{"formula": "BiSbSe3", "sg": "P21/m", "xc": "PBE+D3(BJ)", "atomic volume [Å³ per atom]": 27.2}
{"formula": "Ge3N8SiZn4", "sg": "P1", "xc": "MACE-MPA-0 (machine-learned potential)", "atomic volume [Å³ per atom]": 12.1}
{"formula": "CdCoTe2", "sg": "R3m", "xc": "LDA", "remark": "not the ground state", "atomic volume [Å³ per atom]": 26.8}
{"formula": "O9Pb3SnTi2", "sg": "Pmm2", "xc": "SCAN", "me* [mₑ]": 0.60}
{"formula": "AlGaP2", "sg": "P-4m2", "case": "+1% equibiaxial strain in (001), other strain components zero", "xc": "revPBE", "directionally averaged hole effective mass (harmonic mean) [mₑ]": 0.271}
{"formula": "Hf4S3Se2Te3", "case": "ultrathin sheet, in-plane εxx = εyy = -1%", "xc": "GGA-PBEsol", "computed electronic band gap [eV]": 0.00}
{"formula": "Cd2PbSeTe2", "sg": "Cm", "xc": "GGA-PBEsol", "formation energy per atom [eV per atom]": -0.34}
{"formula": "Bi4SSeTe4", "sg": "C2/m", "xc": "revPBE+D3(BJ)", "remark": "doubtful: it includes the strain energy of another functional's geometry", "formation energy per atom [eV per atom]": -0.33}